Calculations on cubic SrCaNb2O6 (space group Fm-3m, no. 225) with MACE-MPA-0 (machine-learned potential) yield an atomic volume of 13 Å³ per atom.
Calculations on SnSi2O6 (space group C2) with PBEsol yield an atomic volume of 14 Å³ per atom.